Simulation summary

crystal & symmetry & case & method & lowest optical phonon at the zone centre (negative if imaginary) [cm⁻¹] \\
\hline
Rh$_{2}$Al$_{3}$ & P-3m1 & constrained to the Pt$_{2}$Al$_{3}$ lattice & r2SCAN & 159.5 \\
MgCd$_{3}$Te$_{3}$Se & R3m & - & PET-OMAD-S (machine-learned potential) & 31.16 \\
LuAlO$_{3}$ (lutetium orthoaluminate) & Imma & - & PET-OMAD-S (machine-learned potential) & 96.97 \\
NiAs-type PtSn & P6$_{3}$/mmc & -0.8% (11-20) biaxial strain & HSE06 & 76.98 \\